Calculated properties

## Be2Se3Zn (010) (space group No. 9), 5.6 Å slab
GGA-PBEsol results
electron affinity χ: 3.99 eV

## Cu2HfS4Tl2 (010) (space group No. 12), 7.4 Å slab
DFT-LDA results
electron affinity χ: 3.81 eV

## AgCaF3 (11-20) (space group No. 161), 11.9 Å slab
r²SCAN results
electron affinity χ: 3.31 eV

## antifluorite magnesium germanide (111) (space group No. 225), 14.7 Å slab
PBEsol+D3(BJ) results
electron affinity χ: 2.94 eV

## MoReS6Ta, Mo_S^{×} (next to 1 Re and 2 Ta) in a sheet, supercell of 27 atoms
r²SCAN results
remark: doubtful
electron affinity χ: 4.79 eV

## BaClNSr (11-20) (space group No. 160), 15.7 Å slab
r²SCAN results
electron affinity χ: 1.07 eV

## Ag2AlBO4 (100) (space group No. 82), 4.8 Å slab
r²SCAN+rVV10 results
electron affinity χ: 3.27 eV

## N3Sc2Y (100) (space group No. 63), 5.7 Å slab
HSE results
electron affinity χ: 1.96 eV

## Al2O7Si2 (010) (space group No. 12), 8.1 Å slab
GGA-PBEsol results
electron affinity χ: 3.07 eV

## LuInO3 (space group Pnma), (100) surface, 11.4 Å film
HSE results
electron affinity χ: 3.55 eV

## MgPbSe3Sn (11-20) (space group No. 156), 8.3 Å slab
HSE results
electron affinity χ: 3.23 eV

## cadmium iodide, 2D form
r²SCAN+D4 results
electron affinity χ: 3.75 eV

## At2Sn (space group No. 186), 2D form, 3-layer slab
HSE results
electron affinity χ: 3.82 eV

## N2OTaY (110) (space group No. 26), 6.3 Å slab
TASK results
electron affinity χ: 3.00 eV

## C2GeSi (100) (space group No. 40), 7.9 Å slab
r²SCAN results
electron affinity χ: 4.71 eV

## GaInSe2 (space group No. 25), 2D form, 1L nanosheet
vdW-DF2 results
electron affinity χ: 5.28 eV

## CaO8Ti2W (100) (space group No. 12), 10.5 Å slab
HSE results
electron affinity χ: 4.57 eV

## CaGa2N4Si (100) (space group No. 121), 12.3 Å slab
HSE results
electron affinity χ: 4.54 eV

## Cl5Cs2NbSe (100) (space group No. 107), 7.3 Å slab
GAM results
electron affinity χ: 4.40 eV

## rocksalt strontium polonide (001), 10.1 Å slab
rev-vdW-DF2 results
electron affinity χ: 2.85 eV

## Rb2AgRhCl6 (space group P-3m1), (10-10) surface, 12.0 Å film
HSE results
electron affinity χ: 2.91 eV

## CaMgP (100) (space group No. 139), 4.1 Å slab
TASK results
electron affinity χ: 1.94 eV

## alumina (010) (space group No. 14), 12.0 Å slab
HSE12s results
electron affinity χ: 3.38 eV
lab value: Al2O3 (amorphous): electron affinity 3 eV

## FeINaO6 (11-20) (space group No. 149), 10.0 Å slab
HISS results
electron affinity χ: 7.49 eV

## cesium hydrosulfide (101) (space group No. 87), 6.0 Å slab
r²SCAN results
electron affinity χ: 0.81 eV

## N2STe2Y4 (010) (space group No. 12), 7.9 Å slab
HSEsol+SOC results
electron affinity χ: 2.65 eV

## In2N2Sr (11-20) (space group No. 194), 3.5 Å slab
DFT-LDA results
electron affinity χ: 2.28 eV

## MgO6Si2Sn (space group No. 146), 2D form, 2-layer slab
r²SCAN+rVV10 results
remark: doubtful
electron affinity χ: 0.74 eV

## Ag2AuVS4 (space group I-42m), (100) surface, 11.1 Å film
GGA-PBEsol results
electron affinity χ: 5.47 eV

## HfS2Se2Zr (space group No. 11), 2D form, 1L nanosheet
DFT-LDA results
electron affinity χ: 5.46 eV

## Gd2SCl4 (space group C2/c), (001) surface, 10.3 Å film
HSE results
electron affinity χ: 3.93 eV

## As4Ba3In2 (110) (space group No. 12), 12.5 Å slab
MS1 results
electron affinity χ: 2.77 eV